Relaxed structures from a DFT study of these cases:
- F on N's site with added H near the interface of Si3N4 on the polar faces of GaN
- F on N's site near the interface of Si3N4 on the polar faces of GaN

They can include metastable forms and reference structures, such as a clean host or a free molecule. Learned potentials proposed many of the starting structures, and made any amorphous part.

A periodic cell (FGa75H22N145Si50, charge +1), relaxed in r2SCAN:
293
Lattice="11.4786 0 0 -0.4415 11.4701 0 -0.2932 -0.2245 23.9293" pbc="T T T"
H 7.229 10.319 0.024
N 10.175 1.236 0.443
N 0.052 6.631 0.536
N 9.197 4.405 0.683
N 1.704 0.441 0.837
N 7.007 1.973 0.804
N 3.858 2.719 0.837
N 0.779 3.57 0.834
N 6.148 4.984 0.758
N 2.188 8.864 0.823
N 10.555 9.643 0.772
N 4.319 11.098 0.787
N 3.08 5.781 0.86
N 8.319 7.359 0.921
N 5.282 8.083 0.892
N 7.428 10.411 1.01
Ga 8.753 2.507 1.252
Ga 10.15 7.845 1.332
Ga 9.244 10.977 1.305
Ga 0.418 1.683 1.353
Ga 5.708 3.182 1.411
Ga 10.964 4.878 1.411
Ga 4.774 6.267 1.412
Ga 1.805 7.035 1.35
Ga 0.859 10.19 1.37
Ga 6.544 0.282 1.453
Ga 3.389 0.909 1.454
Ga 2.601 4.092 1.458
Ga 7.861 5.565 1.454
Ga 3.937 9.342 1.491
Ga 7.016 8.62 1.554
N 0.369 1.752 3.33
N 8.809 2.523 3.273
N 10.978 4.841 3.332
N 1.714 7.1 3.336
N 10.122 7.858 3.296
N 0.833 10.136 3.347
N 9.231 10.951 3.286
N 6.55 0.209 3.407
N 3.491 0.963 3.406
N 5.671 3.28 3.375
N 2.588 4.014 3.404
N 7.89 5.562 3.376
N 4.838 6.328 3.388
N 3.932 9.374 3.412
N 7.021 8.623 3.459
Ga 10.545 9.661 3.949
Ga 1.696 0.464 3.971
Ga 10.102 1.25 3.976
Ga 7.026 2.011 3.954
Ga 3.92 2.75 4.024
Ga 0.817 3.522 3.978
Ga 9.22 4.287 3.987
Ga 6.127 5.047 4.032
Ga 3.045 5.821 3.971
Ga -0.033 6.614 3.99
Ga 8.369 7.345 4.007
Ga 2.139 8.873 3.999
Ga 7.472 10.434 4.002
Ga 4.359 11.17 4.048
Ga 5.253 8.094 4.059
N 10.099 1.244 5.944
N 7.016 2.005 5.929
N 0.822 3.527 5.936
N 3.043 5.824 5.942
N -0.045 6.596 5.933
N 8.366 7.362 5.948
N 2.148 8.892 5.948
N 10.543 9.671 5.905
N 1.7 0.479 5.953
N 3.923 2.764 5.984
N 9.218 4.304 5.95
N 6.146 5.059 5.986
N 5.255 8.112 6.001
N 7.469 10.422 5.962
N 4.356 11.178 5.998
Ga 6.579 0.224 6.578
Ga 3.458 0.985 6.601
Ga 0.383 1.755 6.593
Ga 8.769 2.511 6.57
Ga 5.697 3.271 6.597
Ga 2.585 4.044 6.572
Ga 10.997 4.81 6.563
Ga 7.907 5.603 6.615
Ga 4.803 6.317 6.606
Ga 1.724 7.106 6.564
Ga 10.127 7.897 6.564
Ga 7.041 8.627 6.594
Ga 3.91 9.383 6.586
Ga 0.821 10.163 6.581
Ga 9.234 10.928 6.59
N 8.751 2.515 8.53
N 2.575 4.042 8.54
N 11.012 4.81 8.518
N 1.728 7.118 8.508
N 10.176 7.942 8.488
N 3.903 9.377 8.532
N 6.565 0.21 8.55
N 3.451 0.99 8.586
N 0.378 1.759 8.576
N 5.689 3.276 8.559
N 7.923 5.653 8.584
N 4.799 6.315 8.562
N 7.045 8.626 8.554
N 0.833 10.167 8.553
N 9.233 10.932 8.554
Ga 9.225 4.319 9.068
Ga -0.04 6.623 9.106
Ga 5.26 8.117 9.114
Ga 4.346 11.148 9.115
Ga 1.668 0.457 9.202
Ga 10.078 1.25 9.178
Ga 6.992 1.991 9.187
Ga 3.906 2.801 9.161
Ga 0.833 3.538 9.225
Ga 6.169 5.072 9.212
Ga 3.001 5.826 9.155
Ga 2.142 8.883 9.195
Ga 7.468 10.41 9.164
Ga 8.461 7.452 9.303
Ga 10.569 9.701 9.257
N 9.256 4.282 11.002
N -0.11 6.661 11.029
N 10.03 1.268 11.123
N 5.874 4.91 11.1
N 2.886 5.831 11.11
N 5.22 8.124 11.058
N 7.442 10.395 11.129
N 4.275 11.11 11.096
N 1.643 0.422 11.228
N 6.951 1.933 11.182
N 3.796 2.734 11.167
N 0.803 3.543 11.234
H 8.589 5.016 11.232
N 2.13 8.865 11.161
N 10.582 9.789 11.296
Ga 3.41 0.938 11.468
F 7.497 6.737 11.452
Ga 4.639 6.349 11.558
Ga 9.942 7.936 11.568
Ga 6.483 0.117 11.736
Ga 8.729 2.555 11.714
Ga 5.564 3.147 11.742
Ga 10.969 4.905 11.656
Ga 6.994 8.609 11.7
Ga 0.308 1.737 11.84
Ga 1.597 7.104 11.793
Ga 3.898 9.312 11.754
Ga 9.149 10.998 11.83
Ga 2.557 4.087 11.926
Ga 0.895 10.097 12.016
Ga 6.729 5.369 12.791
H 0.204 1.503 13.373
N 5.067 6.261 13.506
N 9.991 7.828 13.535
N 5.674 11.06 13.527
N 8.927 2.956 13.556
N 5.803 3.76 13.595
N 10.786 5.2 13.587
N 7.032 8.37 13.609
H 4.555 1.631 13.729
N 1.39 7.139 13.722
N 4.026 8.723 13.748
N 2.962 4.355 13.79
N 9.054 -0.051 13.915
N 8.119 5.818 13.878
H -0.014 4.541 14.008
N 1.574 9.823 13.953
Si 9.178 4.558 14.14
H 4.184 9.672 14.111
H 6.386 3.191 14.199
Si -0.234 6.854 14.231
Si 8.448 7.491 14.183
Si 5.501 7.772 14.196
Si 4.555 4.779 14.316
H 0.465 2.627 14.44
H 9.382 10.946 14.444
Si 2.368 8.332 14.488
Si 5.49 0.843 14.568
Si 7.019 10.982 14.571
Si 8.781 1.669 14.671
N 7.148 1.274 15.081
N 0.571 3.369 15.137
Si 2.2 3.885 15.256
Si 0.902 10.58 15.263
N 1.509 0.789 15.499
N 10.682 10.595 15.69
N 3.4 2.681 15.792
N 9.233 4.27 15.792
N 10.069 1.789 15.871
N 5.715 7.658 15.896
N 8.522 7.929 15.874
N 4.598 0.255 15.96
N 4.697 4.838 16.045
N -0.382 6.788 15.991
N 6.638 10.152 15.992
Si 10.638 3.401 16.182
N 2.824 8.029 16.165
Si -0.13 0.764 16.271
Si 3.006 1.137 16.293
H 9.092 5.075 16.39
N 1.963 5.229 16.387
Si 7.072 8.567 16.491
Si 4.558 3.311 16.918
Si 9.841 7.589 16.913
Si 4.391 7.884 16.913
N 1.324 10.02 16.903
H 6.405 1.97 17.009
Si 5.286 10.778 16.998
Si 0.507 5.729 17.138
Si 3.452 5.363 17.203
Si -0.33 10.181 17.32
N -0.372 4.173 17.611
Si 2.531 9.137 17.623
N 4.281 9.491 17.603
N 5.692 2.298 17.661
H 6.835 6.035 17.837
N 2.584 1.335 17.926
N -0.138 0.303 18
N 10.347 8.9 17.968
N 9.42 6.421 18.081
N 4.082 6.657 18.099
N 6.865 0.09 18.194
N 3.53 3.956 18.156
N 7.11 8.732 18.191
H 2.018 0.608 18.337
N 0.624 6.724 18.573
H 8.72 2.131 18.733
Si 7.95 5.977 18.796
Si 2.698 2.71 18.929
Si 7.394 10.336 18.909
Si 10.082 3.866 19.047
Si 5.908 1.261 19.147
N 9.659 2.188 19.115
N 8.377 4.41 19.328
N 2.111 8.827 19.347
Si 10.376 0.669 19.427
Si 10.589 6.492 19.371
N 8.999 10.653 19.517
Si 10.134 9.278 19.668
Si 4.295 6.252 19.832
Si 6.519 8.096 19.752
Si 1.62 7.242 19.94
N 4.987 -0.094 19.951
N 1.334 3.01 19.965
N 3.858 2.267 20.09
N 10.951 4.956 20.069
N 5.445 4.881 20.157
N 6.425 2.461 20.344
N 2.582 5.831 20.259
N 7.52 6.83 20.259
N 9.918 7.747 20.322
N 4.908 7.893 20.289
N 6.654 9.729 20.338
Si 7.137 4.026 20.431
N 2.157 0.302 20.508
Si 1.147 4.633 20.611
N -0.012 9.873 20.627
Si 1.733 10.046 20.599
Si 4.92 3.347 20.748
Si 3.791 0.717 20.797
Si 4.795 9.716 20.817
N 11.007 0.924 21.137
Si 1.149 1.583 21.057
H -0.37 10.691 21.138
Si 8.718 7.349 21.479
H 0.193 8.215 21.52
N 0.726 7.345 21.555
N 3.153 9.863 21.688
Si 7.279 10.076 21.934
N 8.382 0.269 22.153
N 7.38 4.285 22.169
N 0.795 4.816 22.318
N 8.227 8.726 22.325
N 4.534 3.623 22.403
N 9.568 6.007 22.362
N 5.544 10.132 22.417
H 7.581 0.808 22.507
N 4.095 0.931 22.47
Si 9.819 1.251 22.504
N 1.694 2.289 22.538
N 10.138 3.024 22.519
H 5.511 6.109 22.55
Si -0.142 6.223 22.647
Si 8.986 4.383 22.835
Si 5.803 4.714 22.937
Si 3.446 2.398 23.047
Si 0.398 3.342 23.042
Si 4.068 10.822 22.968
H 1.961 8.641 23.73
H 10.189 9.403 23.68
H 7.965 7.293 23.84
H 5.026 7.913 23.801

A periodic cell (FGa75H22N145Si50, charge -1), relaxed in r2SCAN:
293
Lattice="11.4786 0 0 -0.4415 11.4701 0 -0.2932 -0.2245 23.9293" pbc="T T T"
H 7.238 10.313 0.017
N 10.177 1.238 0.44
N 0.055 6.631 0.533
N 9.199 4.407 0.678
N 1.706 0.442 0.825
N 7.011 1.973 0.794
N 3.86 2.722 0.828
N 0.783 3.572 0.827
N 6.154 4.985 0.753
N 2.191 8.864 0.816
N 10.556 9.643 0.767
N 4.322 11.098 0.779
N 3.085 5.784 0.85
N 8.321 7.361 0.918
N 5.287 8.083 0.887
N 7.431 10.41 1.003
Ga 0.422 1.685 1.35
Ga 8.754 2.508 1.254
Ga 1.809 7.035 1.349
Ga 10.153 7.846 1.333
Ga 9.246 10.979 1.306
Ga 6.547 0.282 1.45
Ga 3.392 0.911 1.446
Ga 5.712 3.182 1.407
Ga 10.966 4.878 1.409
Ga 4.778 6.267 1.414
Ga 0.862 10.191 1.367
Ga 2.606 4.095 1.453
Ga 7.864 5.566 1.456
Ga 3.941 9.344 1.487
Ga 7.019 8.621 1.556
N 0.372 1.753 3.321
N 8.81 2.524 3.269
N 10.98 4.841 3.327
N 1.719 7.099 3.331
N 10.124 7.858 3.292
N 0.837 10.136 3.337
N 9.232 10.952 3.281
N 6.554 0.21 3.399
N 3.494 0.964 3.393
N 5.675 3.28 3.366
N 2.591 4.016 3.394
N 7.892 5.563 3.374
N 4.842 6.328 3.385
N 3.936 9.374 3.404
N 7.023 8.624 3.457
Ga 1.7 0.464 3.974
Ga 10.105 1.251 3.98
Ga 7.026 2.011 3.965
Ga 3.923 2.75 4.025
Ga 0.823 3.522 3.982
Ga 9.223 4.287 3.993
Ga 6.129 5.046 4.042
Ga 3.049 5.819 3.981
Ga -0.029 6.613 3.992
Ga 8.37 7.346 4.016
Ga 2.144 8.874 4.002
Ga 10.549 9.663 3.951
Ga 7.472 10.436 4.012
Ga 4.362 11.171 4.049
Ga 5.256 8.095 4.069
N 1.703 0.48 5.938
N 10.1 1.245 5.936
N 7.014 2.006 5.929
N 0.829 3.528 5.93
N 9.221 4.304 5.948
N 3.049 5.821 5.943
N -0.039 6.595 5.926
N 8.368 7.361 5.949
N 2.154 8.893 5.942
N 10.545 9.674 5.897
N 3.926 2.765 5.97
N 6.148 5.057 5.987
N 5.258 8.114 6.004
N 7.467 10.422 5.963
N 4.359 11.18 5.984
Ga 6.573 0.225 6.603
Ga 3.462 0.987 6.61
Ga 0.388 1.752 6.603
Ga 8.769 2.509 6.582
Ga 5.691 3.268 6.621
Ga 2.595 4.037 6.592
Ga 11.003 4.809 6.57
Ga 7.907 5.602 6.633
Ga 4.808 6.318 6.622
Ga 1.731 7.107 6.571
Ga 10.133 7.899 6.568
Ga 7.045 8.627 6.617
Ga 3.913 9.394 6.604
Ga 0.825 10.166 6.59
Ga 9.234 10.929 6.597
N 8.752 2.514 8.529
N 2.587 4.03 8.546
N 11.017 4.81 8.514
N 1.74 7.117 8.505
N 10.188 7.944 8.476
N 3.906 9.393 8.535
N 0.837 10.17 8.541
N 9.229 10.932 8.547
N 6.556 0.213 8.558
N 3.451 0.993 8.552
N 0.381 1.757 8.563
N 5.678 3.27 8.568
N 7.921 5.647 8.589
N 4.805 6.319 8.567
N 7.053 8.62 8.569
Ga 9.228 4.317 9.074
Ga -0.03 6.626 9.108
Ga 5.255 8.128 9.129
Ga 1.698 0.462 9.236
Ga 10.085 1.247 9.186
Ga 6.987 1.995 9.215
Ga 3.899 2.762 9.237
Ga 0.842 3.53 9.232
Ga 6.163 5.058 9.243
Ga 3.007 5.817 9.164
Ga 2.144 8.89 9.202
Ga 7.461 10.415 9.181
Ga 4.319 11.177 9.182
Ga 8.482 7.445 9.338
Ga 10.573 9.709 9.262
N 9.267 4.288 11.002
N -0.086 6.656 11.024
N 10.026 1.264 11.118
N 5.863 4.895 11.12
N 2.887 5.825 11.108
N 5.173 8.144 11.064
N 7.434 10.399 11.129
N 4.25 11.15 11.112
N 1.633 0.42 11.164
N 6.96 1.949 11.189
N 3.783 2.697 11.19
N 0.808 3.537 11.229
H 8.599 5.019 11.238
N 2.118 8.871 11.162
N 10.563 9.782 11.284
F 7.428 6.82 11.388
Ga 9.95 7.923 11.547
Ga 4.634 6.353 11.563
Ga 8.733 2.553 11.72
Ga 10.988 4.901 11.65
Ga 6.914 8.664 11.736
Ga 6.454 0.139 11.769
Ga 0.326 1.708 11.819
Ga 5.53 3.098 11.844
Ga 1.612 7.107 11.796
Ga 3.879 9.368 11.758
Ga 3.369 0.93 11.89
Ga 2.582 4.062 11.92
Ga 9.137 11 11.862
Ga 0.881 10.13 11.985
Ga 6.734 5.403 12.778
H 3.19 0.789 13.42
H 0.228 1.502 13.359
N 5.046 6.3 13.506
N 10.006 7.849 13.528
N 5.722 11.068 13.548
N 8.989 2.958 13.552
N 5.856 3.863 13.617
N 10.808 5.219 13.577
N 7.029 8.346 13.609
N 1.41 7.129 13.724
N 2.973 4.378 13.79
N 8.16 5.835 13.822
N 4.021 8.77 13.761
N 9.091 -0.053 13.892
H 0.012 4.563 13.997
N 1.515 9.794 13.963
Si 9.201 4.566 14.115
H 4.184 9.723 14.121
H 6.338 3.204 14.213
Si -0.221 6.87 14.217
Si 8.459 7.502 14.162
Si 5.491 7.801 14.197
Si 4.562 4.812 14.313
Si 5.459 1.038 14.416
H 0.481 2.637 14.431
H 9.401 10.937 14.43
Si 2.364 8.349 14.484
Si 7.021 11.079 14.618
Si 8.836 1.672 14.679
N 0.585 3.391 15.116
N 7.265 1.271 15.168
Si 2.214 3.893 15.245
Si 0.894 10.583 15.269
N 1.511 0.786 15.53
N 10.677 10.607 15.716
N 3.376 2.694 15.805
N 9.259 4.295 15.772
N 4.594 0.256 15.932
N 10.114 1.81 15.893
N 5.713 7.656 15.898
N 8.522 7.927 15.864
N 4.697 4.849 16.048
N -0.374 6.805 15.988
N 6.631 10.15 15.989
Si 10.662 3.421 16.164
N 2.824 8.035 16.168
Si -0.104 0.775 16.29
Si 3.043 1.125 16.271
H 9.117 5.099 16.368
N 1.968 5.236 16.393
Si 7.069 8.578 16.474
Si 4.562 3.309 16.896
Si 9.84 7.599 16.902
Si 4.392 7.892 16.911
N 1.32 10.016 16.916
Si 5.262 10.796 16.936
H 6.383 1.947 16.958
Si 0.515 5.745 17.129
Si 3.459 5.362 17.202
Si -0.328 10.185 17.33
N 5.705 2.303 17.642
N -0.366 4.188 17.605
Si 2.54 9.145 17.616
N 4.288 9.495 17.612
H 6.831 6.038 17.835
N 2.616 1.328 17.923
N -0.125 0.303 18.025
N 10.344 8.902 17.974
N 9.42 6.43 18.077
N 4.082 6.66 18.101
N 6.871 0.087 18.179
N 3.545 3.957 18.16
N 7.123 8.725 18.185
H 2.057 0.595 18.33
H 8.771 2.123 18.622
N 0.625 6.73 18.576
Si 7.951 5.984 18.787
Si 2.697 2.71 18.912
Si 7.391 10.335 18.887
Si 10.086 3.871 19.034
Si 5.934 1.258 19.111
N 9.656 2.191 19.119
N 8.377 4.416 19.32
Si 10.374 0.671 19.425
Si 10.587 6.499 19.362
N 2.115 8.83 19.352
N 8.994 10.654 19.523
Si 6.519 8.1 19.739
Si 10.132 9.283 19.667
Si 4.295 6.259 19.823
N 4.992 -0.074 19.948
N 1.315 3.012 19.946
Si 1.621 7.247 19.936
N 3.813 2.296 20.127
N 10.944 4.962 20.067
N 5.447 4.891 20.16
N 6.41 2.468 20.325
N 2.581 5.834 20.261
N 7.521 6.833 20.256
N 9.921 7.75 20.323
N 4.912 7.897 20.289
N 6.652 9.734 20.327
Si 7.135 4.026 20.416
N 2.159 0.302 20.512
Si 1.142 4.634 20.597
N -0.012 9.873 20.635
Si 1.735 10.048 20.596
Si 4.913 3.356 20.738
Si 3.793 0.733 20.789
Si 4.799 9.729 20.801
Si 1.151 1.59 21.043
N 11.006 0.93 21.137
H -0.367 10.696 21.138
Si 8.716 7.352 21.472
H 0.196 8.221 21.523
N 0.728 7.35 21.559
N 3.158 9.864 21.685
Si 7.28 10.081 21.919
N 8.384 0.273 22.152
N 7.385 4.28 22.16
N 0.793 4.818 22.31
N 8.225 8.73 22.32
N 4.544 3.627 22.402
N 9.567 6.011 22.363
N 5.55 10.14 22.409
H 7.586 0.807 22.519
N 4.098 0.933 22.468
Si 9.823 1.254 22.498
N 1.696 2.296 22.528
N 10.14 3.027 22.517
H 5.527 6.113 22.551
Si -0.142 6.226 22.641
Si 8.987 4.385 22.83
Si 5.811 4.714 22.931
Si 3.451 2.402 23.035
Si 0.401 3.345 23.035
Si 4.071 10.824 22.958
H 1.964 8.639 23.724
H 10.188 9.402 23.676
H 7.968 7.294 23.837
H 5.032 7.912 23.797

A periodic cell (FGa75H22N145Si50, charge +3), relaxed in HSE06:
293
Lattice="11.4786 0 0 -0.4415 11.4701 0 -0.2932 -0.2245 23.9293" pbc="T T T"
H 7.242 10.285 0.034
N 10.16 1.23 0.446
N 0.029 6.63 0.545
N 9.185 4.404 0.69
N 6.994 1.966 0.828
N 3.84 2.714 0.84
N 0.762 3.565 0.838
N 6.131 4.982 0.766
N 2.167 8.858 0.84
N 10.538 9.634 0.799
N 4.305 11.089 0.78
N 1.686 0.433 0.87
N 3.056 5.777 0.898
N 8.307 7.357 0.944
N 5.269 8.08 0.912
N 7.417 10.399 1.021
Ga 8.741 2.499 1.244
Ga 9.23 10.972 1.312
Ga 6.529 0.27 1.444
Ga 0.402 1.682 1.355
Ga 5.689 3.174 1.404
Ga 10.953 4.875 1.412
Ga 4.755 6.263 1.412
Ga 1.781 7.032 1.362
Ga 10.135 7.839 1.353
Ga 0.841 10.182 1.388
Ga 3.378 0.902 1.45
Ga 2.581 4.08 1.462
Ga 7.846 5.56 1.458
Ga 3.917 9.339 1.492
Ga 7.002 8.613 1.575
N 0.354 1.745 3.342
N 8.798 2.507 3.275
N 10.968 4.835 3.341
N 10.104 7.848 3.332
N 9.22 10.941 3.304
N 6.533 0.197 3.408
N 3.477 0.95 3.408
N 5.653 3.264 3.374
N 2.569 4.001 3.412
N 7.876 5.553 3.394
N 4.816 6.32 3.394
N 1.691 7.094 3.36
N 3.909 9.367 3.419
N 0.814 10.124 3.372
N 7.006 8.613 3.49
Ga 7.013 1.999 3.938
Ga 1.683 0.455 3.967
Ga 10.092 1.241 3.98
Ga 3.9 2.735 4.016
Ga 0.803 3.511 3.986
Ga 9.215 4.266 3.967
Ga 6.098 5.029 4.007
Ga 3.023 5.807 3.962
Ga -0.048 6.6 4.005
Ga 8.353 7.335 4.017
Ga 5.222 8.085 4.048
Ga 2.122 8.865 4.013
Ga 10.531 9.654 3.963
Ga 7.457 10.437 3.994
Ga 4.344 11.16 4.047
N 7.008 1.992 5.931
N 9.22 4.274 5.939
N 3.022 5.807 5.947
N 10.53 9.656 5.945
N 1.689 0.462 5.959
N 10.094 1.227 5.96
N 3.901 2.745 5.978
N 0.808 3.515 5.956
N 6.11 5.033 5.967
N -0.061 6.582 5.974
N 8.343 7.347 6.008
N 5.219 8.1 6
N 2.128 8.878 5.977
N 7.454 10.425 5.966
N 4.343 11.163 6.004
Ga 7.877 5.525 6.519
Ga 6.981 8.651 6.53
Ga 6.554 0.22 6.58
Ga 3.445 0.97 6.601
Ga 0.383 1.735 6.602
Ga 8.762 2.489 6.566
Ga 5.668 3.239 6.57
Ga 2.577 4.025 6.578
Ga 10.984 4.786 6.575
Ga 4.778 6.301 6.579
Ga 1.722 7.087 6.576
Ga 10.133 7.889 6.558
Ga 3.888 9.381 6.597
Ga 0.816 10.162 6.598
Ga 9.216 10.921 6.59
N 8.758 2.503 8.539
N 5.666 3.241 8.54
N 7.876 5.558 8.516
N 4.788 6.295 8.548
N 1.717 7.092 8.54
N 6.989 8.639 8.541
N 6.549 0.2 8.564
N 3.448 0.97 8.572
N 0.39 1.732 8.593
N 2.578 4.023 8.553
N 10.992 4.795 8.552
N 10.114 7.912 8.585
N 3.891 9.362 8.555
N 0.815 10.153 8.594
N 9.212 10.917 8.575
Ga 8.33 7.357 8.8
Ga 9.215 4.291 9.104
Ga 6.107 5.014 9.126
Ga -0.04 6.59 9.11
Ga 5.216 8.084 9.117
Ga 10.092 1.24 9.173
Ga 6.991 1.987 9.167
Ga 3.894 2.752 9.193
Ga 0.843 3.511 9.22
Ga 3.013 5.797 9.179
Ga 2.132 8.865 9.2
Ga 7.446 10.422 9.166
Ga 4.318 11.15 9.159
Ga 1.713 0.453 9.259
Ga 10.549 9.713 9.251
N 9.203 4.356 11.049
N 10.071 1.251 11.124
N 6.122 4.986 11.099
N 3.012 5.799 11.139
N -0.056 6.627 11.063
F 8.4 7.407 11.087
N 5.245 8.044 11.073
N 4.285 11.095 11.108
N 6.998 1.979 11.151
N 3.889 2.761 11.16
N 0.831 3.533 11.232
N 2.135 8.832 11.177
N 7.446 10.406 11.161
N 1.727 0.442 11.254
N 10.554 9.781 11.346
Ga 10.977 4.847 11.648
Ga 6.463 0.198 11.717
Ga 8.783 2.547 11.688
Ga 4.784 6.25 11.718
Ga 10.343 7.977 11.747
Ga 3.907 9.299 11.74
Ga 0.362 1.718 11.845
Ga 5.639 3.19 11.782
Ga 7.802 5.393 11.791
Ga 1.72 7.046 11.813
Ga 6.822 8.763 11.793
Ga 3.495 0.974 11.853
Ga 2.606 4.047 11.928
Ga 9.122 11.051 11.895
Ga 0.99 10.155 12.018
H 3.764 1.111 13.439
H 0.204 1.507 13.383
N 6.116 -0.001 13.548
N 8.956 2.97 13.536
N 10.829 5.209 13.588
N 8.186 5.8 13.587
N 5.045 6.071 13.601
N 6.979 8.232 13.568
N 1.423 7.134 13.737
N 10.03 7.849 13.667
N 4.068 8.673 13.734
N 2.942 4.287 13.798
N 9.031 0.009 13.932
N 5.568 3.12 13.859
H 0.012 4.522 14.023
N 1.559 9.801 13.956
H 6.536 3.356 14.098
Si 9.211 4.561 14.099
H 10.227 8.778 14.056
H 4.289 9.602 14.126
Si 8.345 7.393 14.192
Si 5.467 7.58 14.216
Si -0.113 6.742 14.339
Si 4.544 4.624 14.37
H 0.461 2.639 14.47
Si 2.406 8.347 14.502
H 9.334 11.022 14.507
Si 5.581 1.324 14.587
Si 6.963 11.206 14.637
Si 8.838 1.739 14.717
N 0.549 3.411 15.134
N 7.258 1.394 15.268
Si 2.18 3.903 15.278
Si 0.92 10.598 15.265
N 1.519 0.802 15.503
N 10.685 10.61 15.654
N 3.374 2.734 15.832
N 9.223 4.324 15.75
N 8.483 7.869 15.844
N 4.654 0.452 15.896
N 10.113 1.829 15.889
N 5.709 7.646 15.904
N 6.597 10.175 15.916
N -0.386 6.769 16.03
N 4.701 4.825 16.087
Si 10.632 3.443 16.19
N 2.819 8.033 16.165
Si -0.103 0.781 16.281
Si 3.02 1.177 16.286
H 9.05 5.084 16.396
N 1.946 5.253 16.397
Si 7.038 8.602 16.46
Si 9.808 7.568 16.933
Si 4.387 7.918 16.916
N 1.299 10.01 16.886
Si 5.275 10.866 16.934
Si 4.532 3.332 16.99
H 6.425 2.057 17.083
Si 3.443 5.388 17.211
Si 0.504 5.721 17.197
Si -0.354 10.179 17.302
N 4.253 9.568 17.516
N 11.079 4.197 17.622
Si 2.521 9.157 17.618
N 5.679 2.342 17.717
H 6.82 6.034 17.843
N 2.578 1.357 17.918
N 10.302 8.902 17.934
N -0.15 0.295 17.984
N 9.401 6.407 18.091
N 4.068 6.691 18.1
N 6.838 0.115 18.173
N 3.489 3.994 18.194
N 7.092 8.764 18.156
H 2.063 0.607 18.351
N 0.603 6.743 18.592
H 8.703 2.14 18.782
Si 7.927 5.974 18.814
Si 2.681 2.719 18.948
Si 7.366 10.363 18.89
N 9.664 2.196 19.103
Si 10.065 3.875 19.073
Si 5.88 1.274 19.166
N 2.111 8.84 19.332
Si 10.37 0.673 19.424
N 8.365 4.414 19.352
Si 10.571 6.5 19.394
N 8.981 10.666 19.489
Si 10.104 9.29 19.649
Si 6.506 8.117 19.732
Si 4.285 6.266 19.835
N 4.977 -0.091 19.951
N 1.322 3.024 19.979
Si 1.608 7.26 19.95
N 3.858 2.263 20.086
N 10.944 4.966 20.079
N 5.431 4.89 20.172
N 2.57 5.855 20.267
N 7.5 6.849 20.252
N 9.889 7.765 20.315
N 4.897 7.917 20.266
N 6.644 9.745 20.32
N 6.413 2.467 20.368
N 2.142 0.316 20.496
Si 7.117 4.034 20.452
Si 1.141 4.65 20.627
N -0.025 9.885 20.577
Si 1.721 10.06 20.58
Si 3.777 0.713 20.802
Si 4.906 3.35 20.761
Si 4.782 9.729 20.808
N 10.995 0.926 21.134
Si 1.135 1.592 21.061
H -0.383 10.696 21.098
N 0.693 7.355 21.544
Si 8.692 7.363 21.481
H 0.149 8.215 21.497
N 3.139 9.882 21.668
Si 7.263 10.086 21.924
N 8.372 0.272 22.147
N 7.362 4.299 22.182
N 0.778 4.825 22.329
N 8.2 8.734 22.326
N 4.515 3.623 22.411
N 9.548 6.019 22.362
N 5.53 10.138 22.403
H 7.564 0.824 22.453
N 4.074 0.931 22.473
Si 9.807 1.25 22.507
N 1.676 2.293 22.543
N 10.122 3.025 22.525
H 5.475 6.111 22.563
Si -0.167 6.228 22.649
Si 8.97 4.389 22.843
Si 5.782 4.717 22.942
Si 3.427 2.398 23.049
Si 0.379 3.345 23.045
Si 4.054 10.823 22.959
H 1.931 8.637 23.75
H 10.175 9.389 23.709
H 5.024 7.913 23.824
H 7.96 7.294 23.864
